melt-quenched amorphous HfZrSrOxNy (Hf:Zr:Sr = 56:36:8, O:N = 55:45)
functional: r2SCAN meta-GGA
remark: a learned potential made the glass
static dielectric constant: 26.755

melt-quenched amorphous Sn0.32Zn0.29Ga0.25In0.14O1.515
functional: r2SCAN meta-GGA
remark: a learned potential made the glass
static dielectric constant: 14.354

melt-quenched amorphous Si0.62B0.26Ge0.12O1.87
functional: r2SCAN meta-GGA
remark: a learned potential made the glass
static dielectric constant: 4.029

melt-quenched amorphous Al0.59Mg0.41O1.295
functional: r2SCAN meta-GGA
remark: a learned potential made the glass
static dielectric constant: 9.551

amorphous Hf83Ta17 oxide
functional: r2SCAN meta-GGA
remark: a learned potential made the glass
static dielectric constant: 18.392

amorphous Ta46Ti38Ge16 oxide
functional: r2SCAN meta-GGA
remark: a learned potential made the glass
static dielectric constant: 17.182

melt-quenched amorphous Zn0.78Ga0.22O1.11
functional: r2SCAN meta-GGA
remark: a learned potential made the glass
static dielectric constant: 11.610

melt-quenched amorphous Hf0.49Si0.39Zr0.12O2
functional: r2SCAN meta-GGA
remark: a learned potential made the glass
static dielectric constant: 11.085

melt-quenched amorphous Hf0.59Zr0.35Ba0.06O1.94
functional: r2SCAN meta-GGA
remark: a learned potential made the glass
static dielectric constant: 20.371

melt-quenched amorphous Si0.67Al0.17Sr0.16O1.755
functional: r2SCAN meta-GGA
remark: a learned potential made the glass
static dielectric constant: 6.155

amorphous Zr58Pb37Ba5 oxide
functional: r2SCAN meta-GGA
remark: a learned potential made the glass
static dielectric constant: 23.255

melt-quenched amorphous SiZrBOxNy (Si:Zr:B = 70:18:12, O:N = 32:68)
functional: r2SCAN meta-GGA
remark: a learned potential made the glass
static dielectric constant: 9.651